{"compound": "amorphous In-Ga oxide (In:Ga = 1:5)", "system": "O atom (neighbours Ga at 1.86 Å (which has 5 O), Ga at 1.87 Å (4 O), In at 2.22 Å (6 O)), defect-free, quenched sample 6, 1 eV broadening, energy scale calibrated to ZnO's measured peak", "method": "r2SCAN with half a core hole", "remark": "not checked against measurements; a learned potential made the glass", "O K-edge σ_abs at peak 1 of 4 [Mb]": 1.07, "O K-edge absorption cross section at the 2nd of 4 peaks [Mb]": 1.22, "σ_abs at the 3rd of 4 O K-edge peaks [Mb]": 0.46, "σ_peak (O K-edge, peak 4 of 4) [Mb]": 0.42}
{"compound": "amorphous WO3", "system": "reaction W-O + HCl → W-Cl + H-O of one molecule with one W-O bond, at one 1.81 Å bond picked as typical, with the attacked W bonded to 4 O, and the leaving O to 2 W at an angle of 124° to the bond", "method": "r2SCAN on r2SCAN+rVV10 geometries", "remark": "the same calculation in r2SCAN+rVV10 missed its lab check on reaction energies; a learned potential made the glass; its cells are open ones, with large voids; the search is unsure in glasses with a metal; the attacked bond doesn't fully break", "ΔE_r with respect to the isolated gas molecule and the empty glass host (exothermic if < 0) [eV]": 0.11}
{"compound": "m-ZrO2", "system": "Ga–vacancy complex (Ga_{Zr}–V_{O}), charge +2, spin 1/2, on the O site with 3 Zr at a mean 2.09 Å, about C1 symmetry, nucleus: O with 1 Ga at 1.97 Å and 2 Zr at 2.18 to 2.68 Å, with the most spin", "method": "hybrid DFT (HSE06)", "oxygen-17 hyperfine interaction tensor eigenvalue closest to zero [MHz]": 72.8, "principal component of A(¹⁷O) with the second-largest magnitude [MHz]": 74.8, "principal component of A(¹⁷O) with the largest absolute value [MHz]": -308, "core-polarisation term of the isotropic ¹⁷O HFCC [MHz]": 110}
{"compound": "gaseous Se(NEt2)(OH)", "system": "name: (diethylamido)(hydroxo)selenium", "method": "G0W0@ωB97X-D3(BJ)//ωB97X-D3(BJ)", "electron binding energy of occupied level 1, numbered downward from the highest with degenerate levels taken together [eV]": 8.6, "electron binding energy of occupied level 2, numbered downward from the highest with degenerate levels taken together [eV]": 9.2, "electron binding energy of occupied level 3, numbered downward from the highest with degenerate levels taken together [eV]": 11.0, "electron binding energy of occupied level 4, numbered downward from the highest with degenerate levels taken together [eV]": 12.4, "electron binding energy of occupied level 5, numbered downward from the highest with degenerate levels taken together [eV]": 12.6, "electron binding energy of occupied level 6, numbered downward from the highest with degenerate levels taken together [eV]": 13.0}
{"compound": "a-InGaZnO (In:Ga:Zn = 5:1:3)", "system": "In atom (with a share of the trapped electrons; neighbours O at 2.17, 2.20, 2.34, 2.41 and 2.56 Å; nearest metal In at 3.03 Å; 1.94 Å from the defect) at an O vacancy (charge 0; the missing O was bonded to 2 In, 1 Ga and 1 Zn; nearest metals In at 1.7 Å, In at 1.9 Å, Zn at 2.6 Å, Ga at 3.2 Å and Ga at 3.3 Å)", "method": "HSE06 ΔSCF on r2SCAN geometries", "remark": "not checked against measurements; a learned potential made the glass", "ΔE_B(In 3d) with respect to the pristine-film In average [eV]": -0.09}
{"compound": "amorphous InGaZnO4 with a low mass density of 5.24 g cm⁻³", "system": "O atom (of those within 4 Å) whose 1s level changes most at an O vacancy (charge +2)", "method": "r2SCAN with a full core hole", "remark": "such values missed their lab check; a learned potential made the glass; some sites aren't minima in HSE06; most sites include a lasting rearrangement of the glass", "center of gravity of the O K-edge absorption between 528 and 548 eV, averaged over the 3 sites with 2 In and 2 Zn nearest neighbors (1 eV broadening, calibrated against the experimental ZnO peak) [eV]": 538.37, "E_centroid (O K-edge XAS, 528–548 eV, 1 eV broadening, calibrated to expt. ZnO peak, avg. of the 5 sites bonded to 1 In + 1 Ga + 1 Zn) [eV]": 538.43, "avg. O K-edge XAS ΔE_onset (35 sites, ref. same atom without defect) [eV]": -0.27, "shift in the O K-edge onset energy relative to the same atom in the defect-free structure, lowest value among 35 sites [eV]": -1.94, "shift of the O K-edge absorption threshold with respect to the same atom in the absence of the defect, maximum across 35 sites [eV]": 0.80, "1σ spread in the O K-edge onset shift across 35 sites [eV]": 0.63}
{"compound": "gaseous GaC12H26NO3 in the saturated vapor over solid Ga2(C11H23NO3)2(Me)2 (C11H23NO3 has SMILES COCCN(CC(C)(C)[O-])CC(C)(C)[O-])", "system": "molecular solid, space group P-1, 1 formula unit in the primitive cell, assumed isostructural with the aluminum analog", "method": "r2SCAN-D4//rev-vdW-DF2", "remark": "the same calculation in rev-vdW-DF2 missed its lab check on differences between like compounds; melting and decomposition are ignored; this method overstates metal-organics' vapor pressures, on average over tenfold", "vapour-phase mole fraction at the temperature where the vapour pressure reaches 1 Torr": 0.10}
{"compound": "(001)-(2×1) surface of Ge, clean away from the reaction site", "system": "reaction GaCH3* → Ga* + CH3* (decomposition of an adsorbed fragment; the group's CH3 moves to a surface Ge atom that is three or more bonds from its site) bridging neighbouring atoms of two dimers in one row (Ge and Ge), 2.56 nm² slab cell", "method": "rev-vdW-DF2//r2SCAN+rVV10", "remark": "not checked against measurements", "reaction energy [eV]": -0.39, "ΔE_r to the product at the lowest-energy site found [eV]": -0.75}
{"compound": "rutile SnO2", "space_group": "P42/mnm", "system": "F on O's site next to N on O's site, charge +1, spin 1/2, about C2v symmetry, nucleus: Sn with 5 O at 2.03 to 2.07 Å and 1 N at 2.15 Å, 2.15 Å from the atom with the most spin", "method": "PBEsol on HSE06 geometries", "spin-up minus spin-down electron count in the atom's Voronoi cell [electrons]": -0.004}
{"compound": "the reaction (CH3)2NNH2* → CH3N(CH2)NH2* + H* on Mo(110) precovered with 5.3 Br per nm²", "system": "1.12 nm² cell", "method": "optB88-vdW//rev-vdW-DF2", "remark": "the same calculation in rev-vdW-DF2 missed its lab check on clean surfaces' barriers; any barrier to entering the layer is left out", "transition-state energy relative to the gas-phase reactant [eV]": -0.59}
{"compound": "TaN", "space_group": "#187", "system": "cleavage fracture on a (10-10) plane decorated with Al_Ta substitutional defects, WC-type, Al at 2.95 atoms/nm² (1 per 4 primitive cells of the plane), neutral cell, cleavage between planes 1.70 Å apart, N outermost on one fracture face and Ta on the other", "method": "PBEsol on rescaled r2SCAN geometries", "remark": "not checked against measurements; may be of another magnetic state; the clean faces are a reconstruction, which may need heat to form", "change in relaxed work of separation per Al atom (bulk-to-surface segregation energy, negative if embrittling) [eV]": -1.24, "relative change in relaxed W_sep vs. the pure crystal [%]": -14.0, "Griffith work of fracture after relaxation (both fracture surfaces together) [J/m^2]": 3.61}
{"compound": "a-InGaZnO (In:Ga:Zn = 1:1:2)", "system": "O atom (bonded to 2 In and 2 Zn; 2.79 Å from the defect) at an O vacancy (charge 0; the missing O was bonded to 1 In, 1 Ga and 2 Zn; nearest metals Ga at 1.6 Å, In at 1.6 Å, Zn at 2.7 Å, Zn at 2.9 Å and Ga at 3.1 Å)", "method": "DFT (r2SCAN)", "remark": "not checked against measurements; a learned potential made the glass; with the core hole its sign may differ", "O 1s XPS binding energy shift (initial-state approximation) referenced to the mean of all O sites in the defect-free film [eV]": -0.28, "initial-state ΔBE(O 1s) vs. the same atom without the defect [eV]": 0.02}
{"compound": "rhombohedral perovskite LaAlO3", "system": "N–vacancy complex (N_{O}–V_{La}), most stable geometry for each charge state", "method": "DD-r2SCAN", "remark": "rough, as the host's stress is far from linear; the supercell may bias an open shell's anisotropy; not checked against measurements", "strain derivative of the defect formation energy, dE_f/dε, for biaxial tension in the (001) plane, q = -3, E_F at the VBM [meV/%]": -1, "strain derivative of the defect formation energy for uniaxial stress along [100] (tensile strain positive), charge state -3, E_F at the VBM, minimum over defect orientations [meV/%]": -41, "max ∂E_form/∂ε for [100] uniaxial stress, tension positive, maximum taken over orientations, charge state q = -3, ε_F = VBM [meV/%]": 20}
{"compound": "surface-hydroxylated anatase TiO2(001) (4.7 OH_t/nm²)", "system": "C atom (in C4H12NSi; bonded to 2 H, N and C; one of 2 alike) of the adsorbed product of the step O-H* + SiH2(NEt2)2 → O-SiH2(NEt2)* + HNEt2, surface coverage 0.78 nm⁻²", "method": "PBEsol ΔSCF on r2SCAN+rVV10 geometries", "remark": "not checked against measurements; the real surface's full reconstruction is left out; the product may have lower forms", "C 1s binding energy shift relative to the C bonded to 2 H, N and C in SiH2(NEt2)2 vapor [eV]": -0.58}
{"compound": "hydroxylated m-HfO2(-111) with terminal and bridging OH coverages of 2.3 and 2.3 nm⁻²", "system": "surface Hf atom (bonded to 5 O, and to C of the adsorbate; 1.6 Å below the adsorbate-free surface's top heavy atom) beside intact adsorbed C2H2, surface coverage 0.76 nm⁻²", "method": "PBEsol ΔSCF on r2SCAN+rVV10 geometries", "remark": "its lab check passed, but had no case like this; a bond of the surface opens; less sure for a transition metal in a compound", "Hf 4f7/2 CLS relative to the substrate component [eV]": -0.20}
{"compound": "metal-ferroelectric-metal stack of (001)-oriented Pca2_1 Hf0.5Zr0.5O2 and Si-terminated CoSi2(001) at zero bias", "system": "8 cation planes thick, ordered alloy, fluorite-type CoSi2 strained to fit the film, abrupt single-domain model, polarization counted from cubic fluorite, with 1/2 O added for each outermost cation at its top interface, polarized away from the top interface", "method": "LDA on r2SCAN+rVV10 geometries", "remark": "not checked against measurements; the electrode is strained by up to 5.1%; includes any change in the interface's reconstruction", "oxidation energy of the stoichiometric interface (relative to O2 at 0 K, uncorrected) [eV per O added]": -4.17}
{"compound": "Si vacancy close to the Si(001)/SiO2 interface in model no. 3", "system": "4.9 Å deep on the Si side of interface 1, 4 Si bonds at the site", "method": "hybrid DFT (HSE06)", "remark": "one site in one model", "M_tot (spin) for charge state -1 [μB]": 1, "nearest Si–Si spacing across the vacancy for q = -1 [angstrom]": 2.60, "Hirshfeld spin on the main spin-bearing atom, Si, q = -1 [μB]": 0.42}
{"compound": "cubic Sc2O3", "space_group": "#206", "system": "substitutional Al on the Sc site, charge +1, C1 symmetry, atom: the defect's Al, with 5 O as neighbours", "method": "DFT (r2SCAN)", "on-site IFC along the stiffest principal axis (rest of the lattice fixed) [eV/Å²]": 19.8, "on-site force constant along the intermediate principal axis (all other atoms fixed) [eV/Å²]": 15.4, "self-force constant along the softest principal axis with the rest of the lattice frozen [eV/Å²]": 12.7}
{"compound": "Si3H8* → SiH3SiHSiH3* + H* on the Ni-terminated δ-Ni2Si(100) surface (b < a < c setting) with 5.7 Cl/nm² preadsorbed", "system": "simulation cell of 1.05 nm² in the surface plane", "method": "harmonic transition-state theory on optB88-vdW//rev-vdW-DF2", "remark": "the same calculation in rev-vdW-DF2 missed its lab check on clean surfaces' barriers", "base-10 logarithm of the per-site reverse rate constant in s⁻¹ at 300 °C and unit coverages": 7.4, "common logarithm of the reaction probability per surface collision from the gas phase at 300 °C, layer blocking not included": 0.0}
{"compound": "amorphous SiO2 with 4.1 OH per nm²", "system": "reaction O-H* + O-Mn(iPr-amd)* → (O)2Mn* + HiPr-amd (later ligand exchange; following O-H* + Mn(iPr-amd)2 → O-Mn(iPr-amd)* + HiPr-amd; the grafted Mn is bonded to one O and one OH of the surface; iPr-amd = N,N'-diisopropylacetamidinato), 1.45 nm² cell", "method": "HSE06-D3(BJ)//r2SCAN+rVV10", "remark": "not checked against measurements; one patch of a glass that a learned potential made", "best-site reaction energy, products separated [eV]": 1.05}
{"compound": "4H-SiC", "system": "Ag at an interstitial site, 4H polytype, charge state +1", "method": "DFT (r2SCAN)", "average partial charge from Bader analysis of 3 carbon atoms 2.1 Å away from the defect center [e]": -2.50, "average partial charge from Bader analysis of 3 silicon atoms 2.3 Å away from the defect center [e]": 2.60, "average partial charge from Bader analysis of 2 silicon atoms 2.4 Å away from the defect center [e]": 2.66, "Bader charge of one Si atom 2.5 Å from the defect center [e]": 2.67, "average partial charge from Bader analysis of 3 carbon atoms 2.5 Å away from the defect center [e]": -2.62, "average partial charge from Bader analysis of 3 carbon atoms 3.7 Å away from the defect center [e]": -2.73}
{"compound": "wurtzite AlN", "space_group": "P63mc", "system": "Mg on Al's site next to Si on Al's site, charge +1, spin 1/2, about C1 symmetry", "method": "DD-PBE0 on HSE06 geometries", "net spin magnetization summed over all Al sites [electrons]": -0.01, "net spin magnetization summed over all Mg sites [electrons]": 0.02, "net spin magnetization summed over all N sites [electrons]": 0.98, "net spin magnetization summed over all Si sites [electrons]": 0.00}
{"compound": "adsorbed Co monomer on compressively strained Al(111) (3%, biaxial)", "method": "transition-state theory on PBEsol with r2SCAN+rVV10's prefactor", "remark": "not checked against measurements; the adatom is metastable, as it's lower once it enters or rearranges the surface; functionals disagree on its spin", "hop frequency per pathway in the easiest direction at 25 °C [s⁻¹]": 1.3e+09, "hop frequency per pathway in the easiest direction at 100 °C [s⁻¹]": 6.4e+09, "hop frequency per pathway in the easiest direction at 250 °C [s⁻¹]": 4e+10, "hop frequency per pathway in the easiest direction at 400 °C [s⁻¹]": 1.1e+11}
{"compound": "the reaction NH* → H* + N* on Ir(211) precovered with 9.1 NH per nm²", "system": "1.09 nm² cell", "method": "rev-vdW-DF2", "remark": "this method missed its lab check on clean surfaces' barriers; the barrier may be too high, as the path starts above the reactants' lowest state; the layer rearranges into a higher form than its reference, and a lower one may exist", "forward activation barrier from the adsorbed reactant [eV]": 1.18, "transition-state energy relative to that on the clean surface, both referenced to the gas phase [eV]": 1.24}
{"compound": "Ag3Sn", "space_group": "#59", "system": "Strukturbericht D0_a, b < c < a setting, stretched along [100] under uniaxial stress", "method": "DFT (r2SCAN)", "dilatation at 10% applied strain in tension [%]": 2.0, "dilatation at 12.5% applied strain in tension [%]": 1.9}
{"compound": "zinc-blende GaAs", "space_group": "F-43m", "system": "Si on Ga's site next to a vacancy of Ga, charge -1, spin 1/2, about C1 symmetry, nucleus: As with 4 Ga at 2.46 to 2.50 Å, 4.08 Å from the atom with the most spin", "method": "DD-PBE0 on HSE06 geometries", "remark": "the isotropic part lacks core polarization", "⁷⁵As isotropic hfcc [MHz]": 17.5, "⁷⁵As dipolar hyperfine coupling A_dip (A∥ = A_iso + 2A_dip) [MHz]": 17.5}
{"compound": "encounter complex for gas-phase conversion of Mo(CH3)2F4 and Al(CH3)3 into Mo(CH3)3F3 and Al(CH3)2F by ligand exchange", "system": "singlet state", "method": "ωB97M-V//ωB97X-D3(BJ)", "remark": "not checked against measurements", "relative enthalpy at 298 K (vs. separated reactants) [kJ/mol]": -61.1}
{"compound": "hydroxyl-covered hexagonal La2O3(0001) bearing 10.0 OH groups per square nanometer", "system": "surface O atom (bonded to H and 2 La, and to Al of the adsorbate; 0.2 Å above the adsorbate-free surface's top heavy atom) beside the adsorbed product of the step O-AlMeCl* + H2O → O-AlCl(OH)* + CH4 (earlier: AlMe2Cl monomer binds at O-H and loses Me as CH4), surface coverage 0.83 nm⁻²", "method": "r2SCAN on r2SCAN+rVV10 geometries", "remark": "one of several forms of this termination; the surface is metastable, as it has a lower form; the product may have lower forms; a little less sure, as it converged slowly", "final-state Bader charge of O, including the core-hole charge [e]": -0.88}
{"compound": "gallium zinc oxide (amorphous, 1 Ga per 1 Zn)", "system": "O atom (bonded to 3 Ga and 1 Zn; to 2 Ga and 1 Zn without the defect; 3.58 Å from the defect) at an O vacancy (charge +2; the missing O was bonded to 2 Ga and 2 Zn; nearest metals Ga at 1.9 Å, Zn at 2.2 Å, Zn at 2.3 Å, Ga at 3.3 Å and Zn at 3.6 Å)", "method": "HSE06 on r2SCAN geometries", "remark": "such values missed their lab check; a learned potential made the glass; includes a lasting rearrangement of the glass", "¹⁷O quadrupole coupling constant (C_Q) [MHz]": -1.06}
{"compound": "gallium zinc oxide (amorphous, 2 Ga per 1 Zn)", "system": "O atom (bonded to 2 Ga and 1 Zn; 3.14 Å from the defect) at an O vacancy holding one H (charge +1; as H on metal; the missing O was bonded to 2 Ga and 1 Zn; nearest metals Ga at 1.6 Å, Zn at 2.4 Å, Ga at 2.4 Å, Ga at 3.1 Å and Ga at 3.1 Å)", "method": "LAK on r2SCAN geometries", "remark": "such values missed their lab check; a learned potential made the glass", "¹⁷O quadrupole coupling constant (C_Q) [MHz]": 4.54}
{"compound": "WBr4I + HI → WBr3I2 + HBr (gas-phase protonolysis)", "method": "PBE0-D3(BJ)//ωB97X-D3(BJ)", "remark": "the same calculation in ωB97M-V missed its lab check on transition metals' reaction enthalpies; strong spin-orbit coupling is left out", "molar reaction enthalpy Δ_rH at T = 298 K [kJ/mol]": 1.5}
{"compound": "MoF6* + SiH3* → MoF5* + SiH3F* on Mo5Si3(110) (Si termination)", "method": "rev-vdW-DF2", "remark": "this method puts whole depositions too far uphill", "reaction energy with each species adsorbed separately [eV]": -1.29}